Simulation summary

Within PBEsol, the band of the Hf-O stretch of O bonded to Hf and two Zr (one mode per cell) at the reacting site after the step O-H* + HfCl4 → O-HfCl3* + HCl on (-111) facet of monoclinic ZrO2 hydroxylated to 4.5 bridging OH sites per nm² (supercell cross-section 1.3 nm²) (remark: not checked against measurements; the product may have lower forms; rough, from few k-points) is found to have an infrared intensity per cell, sum of the two in-plane polarizations of 220 km/mol.

Within DD-PBE0 on HSE06 geometries, Cu on B's site in BN in F-43m (charge 0, spin 1, about C2v symmetry, nucleus: N with 4 B at 1.55 to 1.57 Å, 3.98 Å from the atom with the most spin, mean of 2 alike) is found to have an a_iso(¹⁴N) of 2.48 MHz, a nitrogen-14 anisotropic hyperfine parameter (A∥ − a)/2 of 0.86 MHz, an e²Qq/h (¹⁴N) of -0.13 MHz and an integrated spin magnetization in the atom's Voronoi volume of 0.025 electrons.